Crystal & Symmetry & Case & Method & Remark & Result \\
\hline
La4AlIn3Se8 & Cm, monoclinic & - & HSE06 hybrid DFT & - & E_mix (ref. LaInSe2 and LaAlSe2, both Pmc21) 2.078 meV per atom \\
Zr6GeSb2 & P31m, trigonal & neutral antimony monovacancy, supercell size: 27 atoms, reference: pure elements & HSE06 hybrid DFT & doubtful: it includes the strain energy of another functional's geometry & defect formation enthalpy ΔH_f 4.7 eV \\
Au3Ag2Zn2 & C2/m & (001) surface, 12.6 Å film & r2SCAN meta-GGA & - & surface energy 1.2 J/m² \\
Mg2Pb3S3Se2 & C2/m, monoclinic & arsenic substituting for sulfur (next to 3 Mg and 3 Pb), 1/9 substitution & r2SCAN meta-GGA & - & substitution energy 2.1 eV \\
AcHO2 & P21/m & (100) surface, 13.0 Å film & HSE06 hybrid DFT & - & surface energy 0.5 J/m² \\
Sc3RhIn3Sn2(10-10) & P-62m, hexagonal & 6.3 Å thick film & DFT (PBEsol) & - & work function Φ 4.0 eV \\
Ti8Ta6Al & R-3, rhombohedral & - & DFT (PBEsol) & without LO-TO splitting & top zone-centre optical mode 326 1/cm \\
KVS2O8 & C2/m & neutral H interstitial, 36-atom cell, from the pure elements & DFT (PBEsol) & - & defect formation enthalpy ΔH_f 0.8 eV \\
Mg5Rh4Pd & P4/mmm & (110) surface, 8.8 Å film & r²SCAN+rVV10 & doubtful & density of electronic states g(E) within roughly 0.2 eV on either side of the Fermi level 0.507 states/eV per atom \\
Cs4AsI & C2/m, monoclinic & - & HSE06 hybrid DFT & - & calculated band gap E_g 0.3 eV \\
ordered La2S0.5Se2.5 & Immm, orthorhombic & - & mBEEF & doubtful: it includes the strain energy of another functional's geometry & heat of formation -2.2 eV atom⁻¹ \\
GaTaO4 & I41md, tetragonal & neutral oxygen monovacancy (next to 2 Ga and 1 Ta), supercell size: 48 atoms, reference: pure elements & DFT-LDA & doubtful: it includes the strain energy of another functional's geometry & defect formation enthalpy ΔH_f 5.7 eV \\
MgY2Te4 & C2/m & (010) surface, 8.5 Å film & HSE06 hybrid DFT & - & surface energy 0.4 J/m² \\
LaFeAl11 & P-1, triclinic & neutral aluminum monovacancy (next to 12 Al, 1 Fe and 1 La), 26-atom simulation cell & r2SCAN meta-GGA & - & density of electronic states g(E) within roughly 0.4 eV on either side of the Fermi level 0.435 states/eV per atom \\
Ti3WCo2 & P4/mmm & - & HSE06 hybrid DFT & doubtful: it includes the strain energy of another functional's geometry & heat of formation 0.0 eV atom⁻¹ \\
CrPt6Au & P4/mmm, tetragonal & - & r2SCAN meta-GGA & - & density of electronic states g(E) within roughly 0.4 eV on either side of the Fermi level 1.048 states/eV per atom; near-E_F spin polarization 26.36 %; maximum local spin moment 2.933 Bohr magnetons \\